{"compound": "tetragonal Cr₃Ru(110) surface", "space_group": "#123", "system": "4.0-Å-thick slab", "method": "r²SCAN", "remark": "doubtful", "net magnetic moment [μB per atom]": 0.48}
{"compound": "orthorhombic LaCuO₃", "space_group": "#40", "system": "Ba atom occupying a La lattice site, 1 out of 6", "method": "GGA-PBEsol", "net spin moment of the cell [μB]": 0.995, "largest spin moment on one atom [μB]": 0.085}
{"compound": "monoclinic IrPt₃Ge₄", "space_group": "#6", "system": "neutral Ge vacancy (next to 1 Ir and 5 Pt), 32-atom cell, chemical potentials of the pure elements", "method": "r²SCAN", "formation energy [eV]": 1.72}
{"compound": "tetragonal VPd₅As", "space_group": "#123", "system": "Sn atom occupying an As lattice site, 1 out of 4", "method": "GGA-PBEsol", "substitution energy [eV]": 0.13}
{"compound": "trigonal NbMo₃Se₄Te₄", "space_group": "#156", "system": "vanadium atom occupying a Mo lattice site (next to 6 Se), 1 out of 9", "method": "MACE-MPA-0 (machine-learned potential)", "remark": "doubtful: it includes the strain energy of another functional's geometry", "substitution energy [eV]": 0.09}
{"compound": "orthorhombic Lu₅Si₃O", "space_group": "#69", "system": "neutral O vacancy, calculated in a cell of 36 atoms", "method": "r2SCAN+D4", "density of states within about 0.4 eV of the Fermi level [states/eV per atom]": 0.594}
{"compound": "VPt5Ni6", "space_group": "Immm", "method": "GGA-PBEsol", "lowest optical phonon at the zone centre (negative if imaginary) [cm⁻¹]": 92.32}
{"compound": "tetragonal YBiO₂I₂", "space_group": "#99", "system": "2D form, 1-layer-thick film", "method": "rVV10", "cleavage energy [J/m²]": 0.34}
{"compound": "GeSi2", "space_group": "I41/amd", "method": "GGA-PBEsol", "theoretical smallest direct gap [eV]": 0.360}
{"compound": "tetragonal CrZn₄(110) surface", "space_group": "#87", "system": "12.6-Å-thick slab", "method": "r²SCAN", "work function [eV]": 4.12}
{"compound": "cubic La₆CSb₂(111) surface", "space_group": "#225", "system": "11.5-Å-thick slab", "method": "r²SCAN", "density of states within about 0.2 eV of the Fermi level [states/eV per atom]": 1.155}
{"compound": "cubic calcium metasilicate perovskite", "space_group": "#221", "system": "Sn atom occupying a Si lattice site, 1 out of 8", "method": "rVV10+U", "theoretical widest gap near the Fermi level [eV]": 2.887, "theoretical gap between filled and empty levels [eV]": 2.887}
{"compound": "InGa4P2As3", "space_group": "I-4m2", "method": "GGA-PBEsol", "remark": "without LO-TO splitting", "highest zone-center phonon frequency [cm⁻¹]": 346}
{"compound": "cubic TiNbZn₄", "space_group": "#216", "system": "Cu atom occupying a Zn lattice site, 1 out of 16", "method": "optB88-vdW", "remark": "doubtful: a missing or small moment may come from starting with too little spin, or none", "density of states within about 0.4 eV of the Fermi level [states/eV per atom]": 1.021, "net spin moment of the cell [μB]": 0.004, "largest spin moment on one atom [μB]": 0.004}
{"compound": "trigonal Ba₂Sr₂Ir₂O₉", "space_group": "#164", "method": "GGA-PBEsol", "formation energy [eV per atom]": -1.93}
{"compound": "hexagonal La₃Ir₂PtSn₃(101̄0) surface", "space_group": "#189", "system": "6.5-Å-thick slab", "method": "GGA-PBEsol", "surface energy [J/m²]": 1.21}
{"compound": "La7LuSi8O28", "space_group": "P1", "method": "HSE", "remark": "doubtful: it includes the strain energy of another functional's geometry", "energy of mixing from Lu2Si2O7 and La2Si2O7 in the P43212 structure [meV/atom]": 9.359}
{"compound": "BaMnAl3", "space_group": "Pm-3m", "method": "GGA-PBEsol", "density of states within about 0.4 eV of the Fermi level [states/eV per atom]": 0.426, "shear modulus (Hill average) [GPa]": 50.57, "Young's modulus (Hill average) [GPa]": 123.3, "elastic constant C11 [GPa]": 196.4, "elastic constant C12 [GPa]": 11.48, "elastic constant C44 [GPa]": 32.96}
{"compound": "rhombohedral SrAuAg₂", "space_group": "#160", "method": "PET-OMat-S (machine-learned potential)", "formation energy [eV per atom]": -0.37}
{"compound": "hexagonal Ca₅Ir₃O₁₂", "space_group": "#189", "system": "P atom occupying an O lattice site (5-fold site), 1 out of 24", "method": "HSE", "substitution energy [eV]": 5.48}
{"compound": "A15 Ti3Ir", "space_group": "Pm-3n", "system": "Mg substituting for Ir, 25% Mg", "method": "HSE", "density of states within about 0.4 eV of the Fermi level [states/eV per atom]": 0.971}
{"compound": "zinc-blende ZnS", "space_group": "F-43m", "system": "As substituting for Zn, 1 in 27", "method": "LDA", "remark": "doubtful: the moment doesn't fit the electron count, so bands are partly filled on this k-mesh", "net spin moment of the cell [μB]": 0.750, "largest spin moment on one atom [μB]": 0.450}
{"compound": "tetragonal CsKH₂Br₄", "space_group": "#97", "method": "GGA-PBEsol", "remark": "doubtful", "hole mass (harmonic mean over directions) [m_e]": 1.039}
{"compound": "SrRh6GeAs3", "space_group": "P-6m2", "system": "neutral As-on-Rh antisite (12-fold site), 33-atom cell, from the pure elements", "method": "revTPSS", "remark": "doubtful: it includes the strain energy of another functional's geometry", "formation energy [eV]": 1.93}
{"compound": "hexagonal YScB₄", "space_group": "#191", "system": "neutral Y vacancy, calculated in a cell of 24 atoms", "method": "TM", "density of states within about 0.4 eV of the Fermi level [states/eV per atom]": 0.279}
{"compound": "triclinic RuCo₄Ag₃", "space_group": "#1", "method": "GGA-PBEsol", "net magnetic moment [μB per atom]": 0.89}
{"compound": "hexagonal Hf₅In(101̄0) surface", "space_group": "#189", "system": "18.8-Å-thick slab", "method": "r2SCAN+D3(BJ)", "work function [eV]": 3.20}
{"compound": "hexagonal Na3P", "space_group": "P63/mmc", "system": "(10-10) surface, 17.1 Å film", "method": "r²SCAN", "work function [eV]": 3.01}
{"compound": "YCo2Si2", "space_group": "I4/mmm", "system": "Fe substituting for Co, 25% Fe", "method": "LDA", "density of states within about 0.4 eV of the Fermi level [states/eV per atom]": 0.595}
{"compound": "Co2Ga2Ge", "space_group": "P-3m1", "system": "(10-10) surface, 6.8 Å film", "method": "r²SCAN", "work function [eV]": 4.58}
{"compound": "monoclinic Y₄Ga₃Au", "space_group": "#8", "method": "r²SCAN", "volume [Å³ per atom]": 24.0}
{"compound": "tetragonal ordered GaAs₀.₈Sb₀.₂(100) surface", "space_group": "#82", "system": "13.6-Å-thick slab", "method": "sX-LDA", "ionization potential [eV]": 5.03}